Calculated properties

clean Si₀.₅Ge₀.₅(001)-2×1, band of the Si-H stretch of SiH bonded to two Ge and Si (one mode per cell) at the reacting site after the step Si2H6(g) → Si2H5* + H* (at the two atoms of one dimer (bare Si and bare Si)), simulation cell of 2.5 nm²
functional: DFT-PBEsol
remark: not checked against measurements; the product may have lower forms
IR intensity per cell from the dynamic dipole normal to the surface: 8.4 km/mol

reaction H2* → 2 H* on Si-terminated IrSi(011) (axes b < a < c) precovered with 8.9 Cl per nm², A = 1.57 nm²
functional: harmonic transition-state theory on rev-vdW-DF2
remark: this method missed its lab check on clean surfaces' barriers
200 °C forward rate constant, log10(k/s⁻¹): 13.0
300 °C forward rate constant, log10(k/s⁻¹): 13.0
400 °C forward rate constant, log10(k/s⁻¹): 13.0
log10 of the site-normalized backward rate constant in s⁻¹ at unit coverages, 300 °C: 4.3
log10 of the reactive sticking probability at 300 °C, assuming no blocking by the layer: -1.4

amorphous oxide of In and Ga in the atomic ratio 2:1, O atom (bonded to 4 In at 2.09 to 2.52 Å), quenched, defect-free, sample ID 3
functional: DFT (r2SCAN)
remark: such values missed their lab check; a learned potential made the glass
¹⁷O NMR quadrupolar coupling parameter C_Q: 3.35 MHz
η (EFG): 0.31

amorphous oxide of In and Ga in the atomic ratio 3:1, O atom (neighbours Ga at 1.84 Å (which has 4 O), In at 2.09 Å (5 O), In at 2.30 Å (6 O)), quenched sample no. 8, free of defects, convolved with a 1 eV broadening function, energies calibrated on the observed peak of ZnO
functional: r2SCAN with a full core hole
remark: not checked against measurements; a learned potential made the glass
O K-edge XANES peak height (absolute cross section, peak 1 of 3): 0.85 Mb
O K-edge XAS peak cross-section (peak 2 of 3): 0.91 Mb
photoabsorption cross-section σ at the 3rd of 3 O K-edge peaks: 0.63 Mb

Ru(0001) with one fcc-bound H atom per top-layer Ru atom, surface Ru atom (bonded to 3 H and 9 Ru, and to B of the adsorbate; 0.1 Å above the adsorbate-free surface's top heavy atom; one of 3 alike) beside intact adsorbed BH3, surface concentration Γ = 0.99 nm⁻²
functional: RPBE ΔSCF on r2SCAN+rVV10 geometries
remark: its lab check passed, but had no case like this; a bond of the surface opens
E_B(Ru 3d5/2) (E_F = 0, calibrated to one experimental line): 280.07 eV
ΔBE(Ru 3d5/2) vs. the substrate peak: 0.08 eV

In adatom on Mo(211)
functional: transition-state theory on PBEsol with r2SCAN+rVV10's prefactor
remark: the same calculation in r2SCAN+rVV10 missed its lab check on barriers
rate constant k_hop(25 °C) per path, second easiest direction: 1.6e-10 s⁻¹
rate constant k_hop(100 °C) per path, second easiest direction: 5.3e-06 s⁻¹
rate constant k_hop(250 °C) per path, second easiest direction: 0.75 s⁻¹
rate constant k_hop(400 °C) per path, second easiest direction: 540 s⁻¹

amorphous InGaZnO_x (In/Ga/Zn molar ratio 1/1/2), O atom (bonded to 1 In, 2 Ga and 1 Zn at 1.84 to 2.32 Å), quenched, defect-free, sample ID 8
functional: DFT (r2SCAN)
remark: such values missed their lab check; a learned potential made the glass
¹⁷O NMR quadrupolar coupling parameter C_Q: 2.73 MHz
η (EFG): 0.71

diffusive transport of copper in the bulk of iridium
functional: DFT-PBEsol
remark: the same calculation in r2SCAN missed its lab check
migration energy of the substitutional copper–iridium vacancy complex: 2.46 eV

H-Ge(111) surface with each top Ge atom singly terminated, etch step (*Ge)GeH2F → *GeF + GeH2(g) (GeH2 leaving), in-plane cell area of 1.25 nm²
functional: r2SCAN+rVV10
remark: the saddle covers only part of the step; so low a frequency is only rough
lower bound for the imaginary wavenumber at the transition state: 59 cm⁻¹

nitrogen substituting for oxygen in amorphous indium gallium zinc oxide (In:Ga:Zn = 2:1:3), O position (host bonds before the defect: Ga 1.86 Å, Zn 1.95 Å, Ga 1.95 Å)
functional: HISS
remark: a learned potential made the glass; not checked against measurements, and a related check on crystals missed; one site in one model
(+1/-1) transition level below the conduction band: 0.81 eV
(+1/-1) transition level above the valence band: 2.31 eV

elementary step SiClCH3* → CH3* + SiCl* over (Ni,Si)-terminated NiSi(010) indexed with b < a < c
functional: RPBE//rev-vdW-DF2
remark: not checked against measurements
energy change of the surface reaction, each species adsorbed on its own: -0.30 eV

Os [P6₃/mmc], free-standing (0001) slab, 0.65 nm thick,, 3-atomic-layer slab, ordered Cl adsorption on the top side at a coverage of 7.7 × 10¹⁴ atoms/cm²
functional: PBEsol on rescaled r2SCAN geometries
remark: this method missed its lab check on elements' work functions
(Φ_top + Φ_bottom)/2: 5.34 eV

gaseous SiFBr2I, name: dibromofluoroiodosilane
functional: G0W0@ωB97X-D3(BJ)//ωB97X-D3(BJ)
remark: not checked against measurements
negative of the energy of occupied level 10 relative to vacuum, counted from the highest, degenerate levels grouped: 22.0 eV
negative of the energy of occupied level 11 relative to vacuum, counted from the highest, degenerate levels grouped: 24.7 eV
negative of the energy of occupied level 12 relative to vacuum, counted from the highest, degenerate levels grouped: 25.4 eV
negative of the energy of occupied level 13 relative to vacuum, counted from the highest, degenerate levels grouped: 37.9 eV

Al₂SbAs [P4̄m2], B_{As} center, chemically ordered alloy
functional: DD-RSH-CAM
remark: may be too deep
zero-phonon line (ZPL) for electron capture at q = -1: 0.85 eV
relaxation energy for electron capture in charge state -1: 0.15 eV
mean phonon energy E_ph for capture of an electron by the -1 charge state: 39 meV
lower bound on the electron–phonon coupling strength (Huang–Rhys S) for electron capture at defect charge -1: 3.8
classical energy barrier to non-radiative electron capture by the defect in charge state -1: 0.86 eV
emission peak energy for radiative electron capture in charge state -1: 0.71 eV

W substitution for Mo at the (114)[11̄0] symmetric tilt GB in C11b-type MoSi₂, one segregated atom for every 0.81 nm² of boundary
functional: DFT-PBEsol
remark: not checked against measurements
minimum segregation energy over all sites, relative to a substitutional site in bulk MoSi₂ (negative if bound): 0.01 eV

near-interface Si vacancy in Si₄O₅N₂/Si(001), 7.7 Å into Si from interface 1, 4-fold Si-coordinated site
functional: DFT (r2SCAN)
remark: one site in one model; shallow levels aren't counted; a broken-symmetry spin state
equilibrium charge state at E_F = E_VBM of Si: 0.00 e
charge state of lowest formation energy at the Si conduction band minimum: -1 e